graphite (C) in P63/mmc (+3% biaxial strain in the (0001) plane, other dimensions held) was studied in GFN1-xTB (tight binding), where its E_strained − E_unstrained equals 66.02 meV atom⁻¹ and its average in-plane normal stress (+ tensile, − compressive) equals 38.51 GPa.